First-principles data

## HfZrO4 [Pc], C on O's site next to La on Hf's site, polar orthorhombic phase, Hf and Zr in alternate (001) planes, charge 0, spin 1/2, on the O site with 2 Hf and 2 Zr at a mean 2.19 Å, about C1 symmetry, nucleus: O with 2 Hf at 2.02 to 2.23 Å and 1 Zr at 2.14 Å, 2.83 Å from the atom with the most spin
HSE06 results
remark: this charge is never the stable one
a_iso(¹⁷O): -7.00 MHz
A_dip(¹⁷O) (A∥ = A_iso + 2A_dip): -3.43 MHz
eQV_zz/h at the ¹⁷O nucleus: 1.81 MHz
nuclear quadrupole coupling asymmetry η: 0.38
net spin within the atom's Voronoi cell: 0.025 electrons
N_s↑ − N_s↓ in the atom's PAW sphere: 0.001 electrons

## α-cristobalite SiO2(101) with 4.9 single silanols per nm², band of the O-H stretch of weakly hydrogen-bonded OH bonded to Si (one mode per cell) at the reacting site before the step O-MoOCl3* + H2S → O-MoOCl2(SH)* + HCl (earlier: MoOCl4 binds at O-H and loses Cl as HCl), 1.6 nm² cell
r2SCAN+rVV10 results
remark: such values missed their lab check in r2SCAN+rVV10; rough for a hydrogen-bonded group
band position with Morse anharmonic correction: 3603 cm⁻¹

## a Si dangling bond (backed by two Si and one O) near the interface of Al2O3 on Si(001), 0.6 Å into the Si from interface 2, the lower (001) face of Si against Al2O3, total charge 0, reaction: Si• + HCl → Si-Cl + H
r²SCAN results
remark: one path at one site in one model; the released atom ends up bonded, not free; an end point may not be fully relaxed; more than one step, with one saddle converged; not checked against measurements
ΔE_TS vs. DB⁰ + HCl(g): 0.82 eV

## gas-phase dissociation MnCp(CO)2(NCMe)⁺ → Mn(CO)2(NCMe) + Cp⁺, NCMe: acetonitrile
ωB97M-V//ωB97X-D3(BJ) results
remark: not checked against measurements; the double hybrid and the other functionals disagree; spin-contaminated
ΔE_diss(0 K): 6.15 eV

## intermediate in the aqueous cleavage of the Si-O bond of Si(CH=CH2)(CH3)2-OSiH3 (a cluster model of a silylated oxide or low-k film) by water (helped by H3PO4), 3 further explicit waters, etchant at 1 mol/L, associative path; at this point: adduct
ωB97M-V/SMD//B3LYP-D4 results
bond order (Wiberg) of the Si–O linkage to the departing fragment: 0.31
charge of the central Si in Knizia's intrinsic atomic orbital scheme: 1.48 e
IAO charge on the leaving O: -0.85 e

## shorted capacitor of tetragonal (P4mm) PbTiO3 (001) between Ru(0001) electrodes, 11 cation planes thick, ending in TiO2, hcp Ru strained to fit the film, abrupt single-domain model
TASK on r2SCAN+rVV10 geometries results
remark: the same calculation in r2SCAN+rVV10 missed its lab check; a band edge is near the Fermi level in r2SCAN+rVV10, so carriers may spill into the film; electrons in the film probably pin an interface's barrier; includes any change in the interface's bonding
n-type SBH difference between polarization states (away from minus toward the electrode): 0.25 eV

## (111) CaTiO3/CaHfO3 perovskite SL, 2/2 superlattice, fully relaxed, space group Pc, pseudocubic axes with a ≤ b ≤ c
PBEsol results
remark: not checked against measurements
lattice parameter a: 3.883 Å
length of lattice vector b: 3.897 Å
unit-cell dimension c: 3.897 Å
volume per formula unit: 58.95 Å^3
average cation–anion–cation bond angle between linked octahedra: 149.4 deg
largest departure of a unit-cell angle from 90°: 1.6 deg

## V_O + H near the HfO2/Si(001) interface, a-HfO2, 2.7 Å from interface 1 = upper Si(001) surface in contact with HfO2
r²SCAN results
remark: one site in one model; the passivant doesn't stay bonded at the defect; a nearby site is lower; a lower state of another sort isn't counted; includes a wider rearrangement of the stack; its depth differs with its charge; the same calculation in HSE06 missed its lab check
E(+3/+1) − E_V, with E_V of Si: 0.12 eV

## MoBr4 adsorbed on Si-terminated tetragonal MoSi2(112) precovered with 6.5 CH3 per nm², 1.24 nm² cell
rev-vdW-DF2 results
remark: the surface itself rearranges; the layer rearranges into a higher form than its reference, and a lower one may exist; an adsorbed state may be short-lived; the layer has a lower arrangement that the search missed; may include a further rebuilding of the surface
longest Mo-Br bond length in the adsorbate: 2.41 Å

## W-substituted 2H-MoSe2 (P63/mmc, 4.17% of Mo replaced, N_W = 6.7×10²⁰ cm⁻³), periodically doped bulk layered solid, neutral dopants, cell held at the pristine r2SCAN+rVV10 size and shape, no spin-orbit interaction
r2SCAN on r2SCAN+rVV10 geometries results
remark: not checked against measurements
doped-to-undoped conduction band velocity ratio at the filling level for one electron per dopant, corrected for supercell band folding: 1.01
spectral weight of the unfolded conduction band at the level corresponding to one electron per dopant: 99 %
W contribution to the conduction band at the energy reached by filling it with one electron per dopant: 2.1 %
projected weight of the undoped conduction band on the atom to be replaced, at the level one electron per dopant would reach: 3.1 %

## monoclinic HfO2(001) hydroxylated to 7.6 bridged OH groups/nm², N atom (in C8H25N4Sn; bonded to 2 C and Sn; accepting an H bond from O) of reacted Sn(NMe2)4 (turned into C8H25N4Sn (with H from the slab, on Hf and O)), adsorbed at an areal density of 0.95/nm²
HSE06 ΔSCF on r2SCAN+rVV10 geometries results
remark: its lab check passed, but had no case like this; other products may be lower
N 1s BE (vs. E_vac of the adsorbate-free surface, one-point calibration to experiment): 403.40 eV

## post-reactive complex in the gas-phase reaction of ScHBr2 with H2 to give ScH2Br and HBr, multiplicity = 1
PW6B95-D3(BJ)//ωB97X-D3(BJ) results
remark: not checked against measurements
ΔH(298 K) relative to separated reactants: 168.8 kJ/mol